Computed values

CoIrCl₆ (P1, No. 1) / r2SCAN+U+rVV10 / Bader partial charge averaged over Co sites: 1.26 e / Bader partial charge averaged over Ir sites: 1.21 e / Bader partial charge averaged over Cl sites: -0.41 e
Y₂CuAu₃Si₄ (P-4m2, No. 115) / r2SCAN meta-GGA / Bader partial charge averaged over Y sites: 1.78 e / Bader partial charge averaged over Cu sites: -0.15 e / Bader partial charge averaged over Au sites: -1.46 e / Bader partial charge averaged over Si sites: 0.24 e
KCoF4 (Cmcm) / r2SCAN+U / Bader partial charge averaged over K sites: 0.91 e / Bader partial charge averaged over Co sites: 2.01 e / Bader partial charge averaged over F sites: -0.73 e
Na₂UZrN₄ (P2/m, No. 10) / r2SCAN meta-GGA / Bader partial charge averaged over Na sites: 0.85 e / Bader partial charge averaged over U sites: 2.47 e / Bader partial charge averaged over Zr sites: 2.34 e / Bader partial charge averaged over N sites: -1.63 e
Sc5SiS4 (I4/m) / r2SCAN meta-GGA / Bader partial charge averaged over Sc sites: 1.63 e / Bader partial charge averaged over Si sites: -1.96 e / Bader partial charge averaged over S sites: -1.55 e
VAl₂ (I4₁/amd, No. 141) / r2SCAN meta-GGA / Bader partial charge averaged over V sites: 0.00 e / Bader partial charge averaged over Al sites: 0.00 e
CoCr(BO₃)₂ (R-3, No. 148) / r2SCAN+U / Bader partial charge averaged over Co sites: 1.63 e / Bader partial charge averaged over Cr sites: 1.95 e / Bader partial charge averaged over B sites: 2.43 e / Bader partial charge averaged over O sites: -1.41 e
RbV₂SbO₈ (C2/m, No. 12) / r2SCAN meta-GGA / Bader partial charge averaged over Rb sites: 0.91 e / Bader partial charge averaged over V sites: 2.28 e / Bader partial charge averaged over Sb sites: 3.18 e / Bader partial charge averaged over O sites: -1.08 e
CoNi₅ (C2/m, No. 12) / r2SCAN meta-GGA / Bader partial charge averaged over Co sites: 0.18 e / Bader partial charge averaged over Ni sites: -0.04 e
Ca₆CuGa₅ (Cmmm, No. 65) / r2SCAN meta-GGA / Bader partial charge averaged over Ca sites: 1.30 e / Bader partial charge averaged over Cu sites: -1.20 e / Bader partial charge averaged over Ga sites: -1.32 e
La₆Ir₂Se₃S (C2/m, No. 12) / r2SCAN+rVV10 / Bader partial charge averaged over La sites: 1.58 e / Bader partial charge averaged over Ir sites: -1.94 e / Bader partial charge averaged over Se sites: -1.37 e / Bader partial charge averaged over S sites: -1.45 e
Ba₃NF₃ (P2₁/m, No. 11) / r2SCAN meta-GGA / Bader partial charge averaged over Ba sites: 1.50 e / Bader partial charge averaged over N sites: -1.87 e / Bader partial charge averaged over F sites: -0.87 e
LaScZn4 (P6/mmm) / r2SCAN meta-GGA / Bader partial charge averaged over La sites: 1.48 e / Bader partial charge averaged over Sc sites: 1.52 e / Bader partial charge averaged over Zn sites: -0.75 e
WMo₁₅ (Cmmm, No. 65) / r2SCAN meta-GGA / Bader partial charge averaged over W sites: -0.19 e / Bader partial charge averaged over Mo sites: 0.01 e
WMo₄Cr (P4/mmm, No. 123) / r2SCAN meta-GGA / Bader partial charge averaged over W sites: -0.08 e / Bader partial charge averaged over Mo sites: -0.03 e / Bader partial charge averaged over Cr sites: 0.21 e
Cs2MgU3O12 (R-3m) / r2SCAN meta-GGA / Bader partial charge averaged over Cs sites: 0.92 e / Bader partial charge averaged over Mg sites: 1.78 e / Bader partial charge averaged over U sites: 3.03 e / Bader partial charge averaged over O sites: -1.06 e